SrGaO(BO₃) (Pccn) was studied in DFT (r2SCAN), where its mean on site force constant (Sr) equals 121 N/m, its mean on site force constant (Ga) equals 404 N/m, its mean on site force constant (B) equals 620 N/m and its mean on site force constant (O) equals 310 N/m.
CrTiTaO₆ (P4₂nm) was studied in r2SCAN+U, where its mean on site force constant (Cr) equals 333 N/m, its mean on site force constant (Ti) equals 297 N/m, its mean on site force constant (Ta) equals 430 N/m and its mean on site force constant (O) equals 230 N/m.
LaBiO₄ (C2/c) was studied in DFT (r2SCAN), where its mean on site force constant (La) equals 187 N/m, its mean on site force constant (Bi) equals 422 N/m and its mean on site force constant (O) equals 156 N/m.
Ba3GdInS6 (R-3c) was studied in r2SCAN+rVV10, where its mean on site force constant (Ba) equals 69 N/m, its mean on site force constant (Gd) equals 136 N/m, its mean on site force constant (In) equals 129 N/m and its mean on site force constant (S) equals 89 N/m.
CaAu₂F₈ (P4/mcc) was studied in DFT (r2SCAN), where its mean on site force constant (Ca) equals 127 N/m, its mean on site force constant (Au) equals 580 N/m and its mean on site force constant (F) equals 150 N/m.
Within DFT (r2SCAN), CuFeCr₄S₈ (F4̄3m) is found to have a mean on site force constant (Cu) of 77 N/m, a mean on site force constant (Fe) of 162 N/m, a mean on site force constant (Cr) of 183 N/m and a mean on site force constant (S) of 152 N/m.
MgGaMoO₄ (Imma) was studied in r2SCAN+U, where its mean on site force constant (Mg) equals 177 N/m, its mean on site force constant (Ga) equals 323 N/m, its mean on site force constant (Mo) equals 400 N/m and its mean on site force constant (O) equals 230 N/m.
MnPtGeO6 (P-31c) was studied in r2SCAN+U, where its mean on site force constant (Mn) equals 309 N/m, its mean on site force constant (Pt) equals 742 N/m, its mean on site force constant (Ge) equals 369 N/m and its mean on site force constant (O) equals 255 N/m.
Within r2SCAN+rVV10, CsRbAuSb (P2₁/m) is found to have a mean on site force constant (Cs) of 22 N/m, a mean on site force constant (Rb) of 26 N/m, a mean on site force constant (Au) of 77 N/m and a mean on site force constant (Sb) of 95 N/m.
Pd(AsF6)2 (P-1) was studied in r2SCAN+rVV10, where its mean on site force constant (Pd) equals 322 N/m, its mean on site force constant (As) equals 806 N/m and its mean on site force constant (F) equals 197 N/m.
ZnH2Cl2 (P42/mmc) was studied in r2SCAN+rVV10 (remark: At 298 K the displacement of H is too large for harmonic theory to hold), where its mean on site force constant (Zn) equals 125 N/m, its mean on site force constant (H) equals 194 N/m and its mean on site force constant (Cl) equals 92 N/m.
Within r2SCAN+U, MnTiGeO₆ (P4₂nm) is found to have a mean on site force constant (Mn) of 439 N/m, a mean on site force constant (Ti) of 314 N/m, a mean on site force constant (Ge) of 372 N/m and a mean on site force constant (O) of 252 N/m.